DFT results

Compound & System & Theory & Remark & Result \\
\hline
bare, unpassivated (110) NiAl & surface Ni atom (bonded to H, 6 Al and 4 Ni; 0.2 Å below the adsorbate-free surface's top heavy atom) beside reacted B2H6 (split into B2H5 (on Al and Ni) and H (on Ni)), adsorbed at an areal density of 1.08/nm² & PBEsol ΔSCF on r²SCAN+rVV10 geometries & its lab check passed, but had no case like this; other products may be lower & Ni 2p3/2 binding energy (referenced to the Fermi level, calibrated to one measured line) 852.71 eV; binding energy offset of the nickel 2p3/2 photoemission peak from the substrate's own peak -0.16 eV \\
bare NiSi(010), in the setting Pnma, whose b is the shortest axis & surface Ni atom (bonded to 4 Si, and to Mg of the adsorbate; level with the adsorbate-free surface's top heavy atom) beside intact adsorbed MgCp2, coverage 0.89 per nm² & PBEsol ΔSCF on r²SCAN+rVV10 geometries & its lab check passed, but had no case like this; the thin slab distorts; the surface is metastable, as it has a lower form; partly dissociated, with a bond stretched by over 18%; its calibration, in a metal, may not carry over; at best metastable, as a reacted form is lower & Ni 2p3/2 binding energy (referenced to the Fermi level, calibrated to one measured line) 853.00 eV \\